Calculated properties

Within BEEF-vdW, a slab model of the (001) surface of MoCoNi<sub>2</sub> (~8 Å thick ({0001} of the parent hexagonal lattice), outermost Co replaced by Ag) is found to have an electronic density of states near the Fermi level (within about 0.2 eV) of 1.159 states/eV per atom.
hexagonal TaMoSi (10-10) (P-62m) (11.9 Å thick film) was studied in r2SCAN+SOC, where its electronic density of states near the Fermi level (within about 0.2 eV) equals 0.497 states/eV per atom.